Simulation summary

VFe4Au (space group F-43m), Hf substituting for V, 1 in 4 by EV93 (remark: doubtful) -> density of states within about 0.4 eV of the Fermi level 0.746 states/eV per atom, spin polarisation near the Fermi level -21.23 %, net spin moment of the cell 26.41 μB, largest spin moment on one atom 2.029 μB
rhombohedral Ca-Pt compound Ca4Pt3 (space group R-3m, #166), Pt_i^{0}, 28-atom simulation cell by r²SCAN+SOC -> density of states within about 0.4 eV of the Fermi level 0.324 states/eV per atom
Ni7Al (space group Fm-3m), Cd substituting for Al, 1 in 4 by r²SCAN+rVV10 -> density of states within about 0.4 eV of the Fermi level 0.988 states/eV per atom, spin polarisation near the Fermi level -62.38 %, net spin moment of the cell 15.65 μB, largest spin moment on one atom 0.805 μB
tetragonal calcium gallium germanide (Ca5GaGe2) (space group I4/mcm, #140) by r2SCAN -> density of states within about 0.4 eV of the Fermi level 0.596 states/eV per atom
monoclinic Sc8As4S3 (space group C2/m, #12) by vdW-DF2 -> density of states within about 0.4 eV of the Fermi level 0.465 states/eV per atom
monoclinic Hf2Zr3C2N3 (space group Cm, #8) by r2SCAN -> density of states within about 0.4 eV of the Fermi level 0.224 states/eV per atom
triclinic Hf4TaNbSe6Te6 (space group P1, #1) by rVV10 -> density of states within about 0.4 eV of the Fermi level 0.445 states/eV per atom, energy of mixing from Hf2TaSe3Te3 and Hf2NbSe3Te3 in the Cm structure -0.816 meV/atom
trigonal manganese cobalt germanide (Mn2Co3Ge) (space group P-3m1, #164), Sb_Ge, substituted fraction x = 1/6 by HSE06 -> density of states within about 0.4 eV of the Fermi level 0.359 states/eV per atom, spin polarisation near the Fermi level -26.14 %, net spin moment of the cell 63.99 μB, largest spin moment on one atom 3.600 μB
monoclinic iron cobalt boride (Fe5Co3B4) (space group Cm, #8), V_B^{0} (next to 2 B, 1 Co and 7 Fe), 36-atom simulation cell by BEEF-vdW -> density of states within about 0.4 eV of the Fermi level 0.786 states/eV per atom, spin polarisation near the Fermi level -29.68 %, net spin moment of the cell 40.12 μB, largest spin moment on one atom 2.382 μB
monoclinic Sn6GaGe8C3 (space group Cm, #8), dopants close together by PBEsol -> density of states within about 0.4 eV of the Fermi level 0.125 states/eV per atom
orthorhombic MoAs2 (molybdenum diarsenide) (space group Cmc2_1, #36), V_As^{0} (4-fold site), 36-atom simulation cell by HSE06 -> density of states within about 0.4 eV of the Fermi level 0.228 states/eV per atom
trigonal Hf-Co-Al compound HfCoAl (space group P31m, #157), Zn_Co (9-fold site), substituted fraction x = 1/9 by HSE06 -> density of states within about 0.4 eV of the Fermi level 0.435 states/eV per atom
D019 WIr3, Mn_W, with 16.7% manganese by r2SCAN -> density of states within about 0.4 eV of the Fermi level 0.502 states/eV per atom, spin polarisation near the Fermi level 15.53 %, net spin moment of the cell 4.365 μB, largest spin moment on one atom 3.981 μB
In3S4 (space group P-1) by BEEF-vdW -> density of states within about 0.4 eV of the Fermi level 0.215 states/eV per atom
trigonal Pt3TeS2Se3 (space group P3m1, #156) by LDA (remark: doubtful) -> density of states within about 0.4 eV of the Fermi level 0.285 states/eV per atom
cubic Mg-Hf-Pt-Zn compound MgHfPtZn (space group F-43m, #216), Al_Pt, with 12.5% aluminum by vdW-DF-C09 -> density of states within about 0.4 eV of the Fermi level 0.364 states/eV per atom
Ta2W3S8Se2 (space group P1), Sb substituting for Ta (site 2 of 2), 1 in 4 by rev-vdW-DF2 (remark: doubtful: the average over energy may be far from the value at the Fermi level itself, and can even change the other way) -> density of states within about 0.4 eV of the Fermi level 0.267 states/eV per atom
BaLaSiGe (space group Cmc21) by TPSS -> density of states within about 0.4 eV of the Fermi level 0.677 states/eV per atom
MAX-phase Ta2GaC, Ni_Ga, substituted fraction x = 1/8 by SOGGA11 -> density of states within about 0.4 eV of the Fermi level 0.389 states/eV per atom
Zr5Si3N (space group P63/mcm), Sb substituting for Si, 1 in 12 by v2-sregTM -> density of states within about 0.4 eV of the Fermi level 0.427 states/eV per atom
tetragonal Sr-Ag-Cu compound SrAgCu (space group I-4m2, #119), Pd_Cu, substituted fraction x = 1/10 by PBEsol -> density of states within about 0.4 eV of the Fermi level 0.394 states/eV per atom
tetragonal cobalt gold selenide (Co2AuSe4) (space group I4_1/amd, #141), V_Co^{0}, 28-atom simulation cell by HSEsol -> density of states within about 0.4 eV of the Fermi level 0.352 states/eV per atom
W3Si4 (space group I4/mmm), Zn substituting for Si (10-fold site), 12.5% Zn by PBEsol -> density of states within about 0.4 eV of the Fermi level 0.298 states/eV per atom
monoclinic Ge6Si5C (space group Pm, #6), Si_Ge^{0} (site 5 of 6), 72-atom simulation cell by HISS -> density of states within about 0.4 eV of the Fermi level 0.014 states/eV per atom
KHfBr3 (space group P63/mmc) by PBEsol -> density of states within about 0.4 eV of the Fermi level 0.376 states/eV per atom
orthorhombic Pd-Pt-In compound Pd2Pt6In (space group Imm2, #44) by HISS -> density of states within about 0.4 eV of the Fermi level 0.620 states/eV per atom, energy of mixing from Pt8In and Pd8In in the I4/mmm structure -18.51 meV/atom
rhombohedral Pd-Ni-Ga compound Pd3NiGa4 (space group R3, #146), Zn_Ga (next to 6 Ga, 1 Ni and 6 Pd), with 6.25% zinc by r²SCAN+rVV10 -> density of states within about 0.4 eV of the Fermi level 0.337 states/eV per atom
orthorhombic La-Cu-Zn-Ga compound La2CuZn4Ga3 (space group C222, #21), In_Zn (site 3 of 3), substituted fraction x = 1/12 by PBEsol -> density of states within about 0.4 eV of the Fermi level 0.431 states/eV per atom
hexagonal ScTe (scandium monotelluride) (space group P6_3/mmc, #194) by r2SCAN -> density of states within about 0.4 eV of the Fermi level 0.658 states/eV per atom
tetragonal titanium platinum phosphide (TiPt5P) (space group P4/mmm, #123), Te_P, substituted fraction x = 1/4 by LDA -> density of states within about 0.4 eV of the Fermi level 0.697 states/eV per atom
rhombohedral Ga3B5N7As (space group R3m, #160), Be_B (site 3 of 5), with 5% beryllium by r²SCAN+D3(BJ) -> density of states within about 0.4 eV of the Fermi level 0.085 states/eV per atom
hexagonal yttrium germanide (Y5Ge3) (space group P6_3/mcm, #193) by optB88-vdW -> density of states within about 0.4 eV of the Fermi level 0.623 states/eV per atom